Task: estimate the r2SCAN+rVV10 result for wurtzite Al0.67Sc0.33N with Y on 16.7% of the cation sites ((0001) film at +2% biaxial strain, one quasi-random Al24Sc16Y8N48 cell, uniform polarization reversal through the layered hexagonal structure).
Answer: ½ΔP on switching, c-axis component 72.8 μC/cm², anion switching displacement relative to the cations (mean) 0.728 angstrom and effective charge of an anion over its travel -3.16 e